rev-vdW-DF2 with HSE06 band edges predicts that the Ar interstitial in CdI2-type HfS2 (chemical potentials referenced to the elemental phases) (remark: a lower state may be missing; not converged with the cell's size; not checked against measurements) has a defect formation energy at mid-gap of 2.76 eV and a most stable charge state with the Fermi level at midgap of 0.00 e.

rev-vdW-DF2 with HSE06 band edges gives Co on Bi's site in BiSbTe3 (space group P2/m) (an ordered alloy, with the pure elements as reservoirs) (remark: an unsure finite-size correction; not checked against measurements) a defect formation energy at mid-gap of 1.25 eV and a most stable charge state with the Fermi level at midgap of 0.00 e.

r2SCAN+rVV10 with HSE06 band edges predicts that a Mg atom occupying a Mo lattice site in 2H-MoTe2 (space group P6_3/mmc) (chemical potentials referenced to the elemental phases) (remark: not checked against measurements) has a defect formation energy at mid-gap of 1.78 eV and a most stable charge state with the Fermi level at midgap of -1 e.

hybrid DFT (HSE06) predicts that a Ba atom occupying a Zn lattice site in cubic MgZn3Se4 (space group P-43m) (ordered alloy, chemical potentials referenced to the elemental phases) (remark: not checked against measurements) has a defect formation energy at mid-gap of -0.83 eV, a most stable charge state with the Fermi level at midgap of 0.00 e, a formation energy (charge +1, Fermi level at VBM) of -0.87 eV and a formation energy (charge 0, Fermi level at VBM) of -0.83 eV.

r2SCAN with HSE06 band edges predicts that a Mn atom occupying a Ta lattice site in anosovite-type Ta3N5 (8f Wyckoff site, 6 N neighbours at a mean 2.09 Å, elemental reservoirs) (remark: a lower state may be missing; not checked against measurements) has a defect formation energy at mid-gap of 3.70 eV and a most stable charge state with the Fermi level at midgap of -1 e.

r2SCAN with HSE06 band edges gives a Ta atom occupying an Al lattice site in cubic InAl3As4 (space group P-43m) (ordered alloy, chemical potentials referenced to the elemental phases) (remark: not checked against measurements) a defect formation energy at mid-gap of 2.65 eV and a most stable charge state with the Fermi level at midgap of 0.00 e.

rev-vdW-DF2 with HSE06 band edges predicts that a Ta atom occupying a Cd lattice site in CdTe (chemical potentials referenced to the elemental phases) (remark: not checked against measurements) has a defect formation energy at mid-gap of 2.63 eV and a most stable charge state with the Fermi level at midgap of 1 e.

rev-vdW-DF2 with HSE06 band edges gives a Ti atom occupying an Al lattice site in tetragonal GaAlSb2 (space group P-4m2) (ordered alloy, chemical potentials referenced to the elemental phases) (remark: not checked against measurements) a defect formation energy at mid-gap of 1.24 eV and a most stable charge state with the Fermi level at midgap of 0.00 e.